Compound	Space group	Case	Functional	Remark	Result
CH4/(2×2)-O/Ir(111) with a quarter monolayer of fcc-site O	-	not dissociated, surface concentration 0.98E14 cm-2	r2SCAN+rVV10	not checked against measurements	adsorption energy (negative if bound) -0.28 eV
bare cubic TaN(100), distorted	-	In atom (in CH3In; bonded to C, and to Ta of the surface) of reacted InMe3 (split into CH3In (on Ta) and 2 × CH3 (on Ta)), coverage 0.65 per nm²	r2SCAN+rVV10	the thin slab distorts; the surface is metastable, as it has a lower form; other products may be lower	In-C bond distance 2.16 Å; In–Ta bond length to the surface 2.83 Å; z coordinate relative to the highest non-hydrogen atom of the slab without adsorbate 2.2 Å
hexagonal InN	-	substitutional Zr impurity at the In site (Zr_In), for atomic reservoirs at Δμ(Zr) = -3.96 eV and Δμ(In) = 0 eV, zero being the pure element	r2SCAN with HSE06 band edges + a hydrogenic model with r2SCAN's band mass	an unsure finite-size correction; not checked against measurements	E_f(q = 0, E_F = E_VBM) -0.58 eV
the gas-phase reaction NHCHCHNH → NHCHCHN + H	-	-	rev-vdW-DF2//PBE0-D3(BJ)	-	reaction enthalpy at 298 K 380.8 kJ/mol
Hf(OMe)4 adsorbed on amorphous SiO2 with 4.1 OH per nm²	-	coverage 0.69 per nm², intact	ωB97M-V//r2SCAN+rVV10	the same calculation in r2SCAN+rVV10 missed its lab check; one small patch, and a learned potential made the glass; counts from the monomer, though the vapour can be largely dimers; the surface is metastable, as it has a lower form	adsorption energy (negative if bound) -1.44 eV
InGaZnO4 (amorphous, low density, 4.75 g/cm³)	-	O atom (bonded to 4 Zn; 3.66 Å from the defect) at an O vacancy holding one H (charge -1; as H on metal; the missing O was bonded to 1 In and 3 Zn; nearest metals Zn at 1.7 Å, In at 2.0 Å, Zn at 2.3 Å, Zn at 3.1 Å and Zn at 3.2 Å)	DFT (r2SCAN)	not checked against measurements; a learned potential made the glass; it may ionize in a larger cell; metals trap two of the electrons, and in HSE06 such forms are almost never as stable as charge +1; without the cell's charged background, about 0.2 eV higher per unit of positive charge; with the core hole its sign may differ	initial-state O 1s core-level shift (CLS) from the mean O binding energy in the defect-free film 0.18 eV; O 1s BE shift (initial state only, same atom, defective minus pristine) 0.16 eV
monoclinic HfO2	P21/c, no. 14	technetium incorporated on the hafnium sublattice, total spin moment of 2 μB in the +1 charge state and 3 μB in the 0 charge state	DD-r2SCAN	such values missed their lab check	vertical emission energy for radiative electron capture at charge state +1 2.82 eV; vertical optical transition energy for electron ionization at q = 0 5.80 eV
gaseous TiCl2(NH2)	-	name: amidodichlorotitanium	binary-encounter-Bethe (BEB) theory on Hartree-Fock orbitals with an ωB97M-V threshold	not checked against measurements; Hartree-Fock's electronic state may differ from DFT's	total EI cross section (70 eV) 11.9 Å²; total EI cross section (100 eV) 11.6 Å²; total EI cross section (200 eV) 9.21 Å²; total EI cross section (500 eV) 5.42 Å²; total EI cross section (1000 eV) 3.29 Å²